crystal, symmetry, case, method, remark, result
Ba16PrAg8Sc7O32, "I4/mmm, #139", (110)-oriented surface, DFT (r2SCAN), may be polar, surface energy 1.21 J/m²
RbZr2Sb3O12, "R-3c, #167", -, DFT (r2SCAN), -, density 4.06 g/cm³; energy above competing phases 179 meV/atom; cohesive energy 5.14 eV/atom
Sr-Pt-Cu compound Sr3Pt2Cu, "Pnma, #62", -, DFT (r2SCAN), -, calculated band gap 0.00 eV
manganese gallium silicide (MnGaSi), "P4/nmm, #129", -, DFT (r2SCAN), -, calculated band gap 0.00 eV
ZrTi3Ge2, I4mm, -, DFT (r2SCAN), -, density 6.05 g/cm³; energy above competing phases 33 meV/atom; cohesive energy 5.29 eV/atom; states at Fermi level 0.55 per eV per atom
rocksalt ScBi, -, -, DFT (r2SCAN), -, formation energy -0.84 eV per atom
scandium tungsten molybdenum oxide (Sc16WMo7O48), "Fmmm, #69", -, r2SCANh, -, volume 11.6 Å³ per atom
MgZnSi2As4, "I-4, #82", -, DFT (r2SCAN), no self-trapped carrier was found, hole self-trapping energy 0.00 eV